Simulation summary

β-PbO in Pbcm, No. 57, 2D sheet, 3 ML
functional: PBE+D3(BJ)
cleaving energy: 0.42 J/m2

BiTeI in P3m1, No. 156, 2D sheet, 2 ML
functional: r2SCAN+rVV10
cleaving energy: 0.25 J/m2

BiSbTe3 in P2/m, No. 10, 2D sheet, number of layers: 1
functional: PBE+D3(BJ)
cleaving energy: 0.47 J/m2

ZnGeBr6 in R3, No. 146, 2D sheet, number of layers: 1
functional: PET-MAD-S 1.6+D3(BJ) (machine-learned potential)
cleaving energy: 0.22 J/m2

Hg2SiO4 in Fddd, No. 70, 2D sheet, 2 ML
functional: MACE-MPA-0+D3(BJ) (machine-learned potential)
cleaving energy: 0.70 J/m2

Ga2SeS in P-3m1, sheet, 1 layer
functional: PBE+D3(BJ)
cleaving energy: 0.30 J/m2

HfSSe in P2/m, No. 10, 2D sheet, 3 ML
functional: PET-OMAD-S+D3(BJ) (machine-learned potential)
cleaving energy: 0.73 J/m2

α-SnO in P4/nmm, No. 129, 2D sheet, number of layers: 1
functional: rev-vdW-DF2
cleaving energy: 0.41 J/m2

ordered W0.5Mo0.5SSe in Cm, No. 8, 2D sheet, number of layers: 1
functional: r2SCAN+D3(BJ)
cleaving energy: 0.47 J/m2

TaVS5 in Pmm2, sheet, 2 layers
functional: r2SCAN+D3(BJ)
cleaving energy: 0.26 J/m2

InBiSb2Te6 in Cm, No. 8, 2D sheet, number of layers: 1
functional: PBE+D3(BJ)
cleaving energy: 0.46 J/m2

BiSbSe3 in R3m, No. 160, 2D sheet, number of layers: 1
functional: PBE+D3(BJ)
cleaving energy: 0.41 J/m2

ZrMoTeO8 in P3m1, sheet, 1 layer
functional: PBE+D3(BJ)
cleaving energy: 0.49 J/m2

ordered Hf0.8Ti0.2Se2 in C2/m, No. 12, 2D sheet, number of layers: 1
functional: PET-MAD-S 1.6+D3(BJ) (machine-learned potential)
cleaving energy: 0.36 J/m2

Ga2TeSe in R3m, sheet, 1 layer
functional: PBE+D3(BJ)
cleaving energy: 0.31 J/m2

SnO2 in P6_3mc, No. 186, 2D sheet, 5 ML
functional: PET-MAD-S 1.6+D3(BJ) (machine-learned potential)
cleaving energy: 0.36 J/m2